Simulation summary

Au3GaSn in P21/m, (001) surface, 8.6 Å film by r2SCAN+SOC → E_vac − EF 4.44 eV
MgZnCdS2Se in Cc by PET-MAD-S 1.6 (machine-learned potential) → compression modulus 60 GPa
Hg7 Se1 Te6 in Cm, No. 8, Br at the Te position (site 2 of 6), 1/18 substitution by r2SCAN meta-GGA → lattice constant a 8.035 angstrom, length of lattice vector b 4.642 angstrom, unit cell dimension c 26.34 angstrom, average bond length at the dopant site (4 nearest neighbors) 3.132 angstrom, relative change in volume per atom 0.817 %
Au1 I1 N2 Sr4 in R-3m, No. 166, neutral vacant Au site, pure-element reservoirs, 32-atom supercell by PET-OMat-S (machine-learned potential) → formation enthalpy 0.72 eV